Simulation summary

When InGaAlSb3 (Cm, #8) is calculated with PBEsol, the V/N is 30.7 A^3/atom.
We ran PET-MAD-S 1.6 (machine-learned potential) on wurtzite Si0.5Ge0.5 (P63mc, #186) and found that its bulk modulus B is 80 GPa.
We ran HSE06@PBE on a nanosheet of Bi3SbS3Te3 (-1% biaxial strain in its plane) and found that its calculated bandgap is 1.38 eV.
When ordered MoSSe0.5Te0.5 (P3m1, #156) is calculated with PBE+D3(BJ) (remark: without LO-TO splitting), the highest Γ-point phonon frequency is 444 cm-1.